compound, symmetry, case, method, result
W2SSe3, P-6m2, -, GFN1-xTB (tight binding), volume 18 Å^3/atom
PdNi2Sn, Fm-3m, -, revPBE, volume 15 Å^3/atom
Ge3SnTi2O9, P4/mmm, -, MACE-MPA-0 (machine-learned potential), volume 12 Å^3/atom
In3AlSb3As, Pmmm, -, PBEsol, calculated band-gap energy 0.0 eV
PtNi3Ge4, Pm, -, SevenNet-l3i5 (machine-learned potential), isotropic shear modulus μ (Hill approximation) 37.38 GPa; E_VRH 103.0 GPa
WS2, -, free-standing 2D crystal, PBE, calculated smallest direct gap 1.853 eV
ZrTiS4, P-3m1, +1.2% biaxial strain in the (0001) plane, PBE+D3(BJ), wavenumber of the lowest-lying optical phonon at the Brillouin zone centre (negative if imaginary) 37.29 1/cm
MoPtS4, P-6m2, -1.6% uniaxial strain along [11-20], PBE+D3(BJ), volume 18 Å^3/atom